First-principles data

* amorphous InGaZnO₄, O atom (of a hydroxyl; neighbours Ga at 1.84 Å (which has 4 O), In at 2.12 Å (5 O); H at 1.042 Å; 1.04 Å from the defect) at interstitial H (charge +1; as a hydroxyl; nearest metals Ga at 2.3 Å, In at 2.7 Å, In at 2.8 Å, Ga at 2.8 Å and In at 3.0 Å): HSE06 on r2SCAN geometries (remark: such values missed their lab check; a learned potential made the glass) ¹⁷O NMR quadrupolar coupling parameter C_Q 5.81 MHz, electric field gradient asymmetry parameter 0.08